Computed values

| Compound | System | Theory | Remark | Result |
|---|---|---|---|---|
| thermally activated atomic layer deposition of Ni2Si via a Ni(PF3)4–SiH3N(CH3)2 pulse sequence on (100)-oriented, nickel-terminated δ-Ni2Si (unit cell with b < a < c) | doses: 10 Pa for 2 s then 100 Pa for 10 s, with 5 s purges | a mean-field microkinetic model on optB88-vdW//rev-vdW-DF2 (worse than guessing on published processes) | this model missed its lab check; growth from the precursor alone may be false; saturation is unsure, as dense layers rebuild the surface; no growth of Ni2Si, with solid C favoured; that may be false, as this functional puts deposition too far uphill; not yet steady | net Ni loading per cycle at T = 300 °C 0.0069 atoms/nm²; net Si loading per cycle at T = 300 °C 0.014 atoms/nm²; net Ni loading per cycle at T = 400 °C 0.011 atoms/nm²; net Si loading per cycle at T = 400 °C 0.021 atoms/nm² |
| thermal ALD of NiSi2 on Si-terminated NiSi2(111) from Ni(CH2CHCH2)Cp, then SiH2Cl2 | doses: 10 Pa for 2 s then 100 Pa for 10 s, with 5 s purges | a mean-field microkinetic model on optB88-vdW//rev-vdW-DF2 (worse than guessing on published processes) | this model missed its lab check; growth from the precursor alone may be false; the model has no sink for the precursor's carbon, so any that stays limits growth; some by-products' volatility is assumed; saturation is unsure, as dense layers rebuild the surface; no growth of NiSi2, with solid C favoured; that may be false, as this functional puts deposition too far uphill | net Ni loading per cycle at T = 100 °C 0.00 atoms/nm²; net Si loading per cycle at T = 100 °C 0.00 atoms/nm²; net Ni loading per cycle at T = 200 °C 0.00 atoms/nm²; net Si loading per cycle at T = 200 °C 0.00 atoms/nm²; net Ni loading per cycle at T = 300 °C 0.00 atoms/nm²; net Si loading per cycle at T = 300 °C 0.00 atoms/nm² |
| thermal atomic layer deposition of NiSi from NiCl2 followed by SiH3Cl on the mixed Ni/Si-terminated NiSi(111) surface | doses: 10 Pa for 2 s then 100 Pa for 10 s, with 5 s purges | a mean-field microkinetic model on RPBE//rev-vdW-DF2 (worse than guessing on published processes) | this model missed its lab check; growth from the precursor alone may be false; some by-products' volatility is assumed; self-limited growth, off the film's composition | net Ni loading per cycle at T = 300 °C 0.70 atoms/nm²; net Si loading per cycle at T = 300 °C 0.27 atoms/nm² |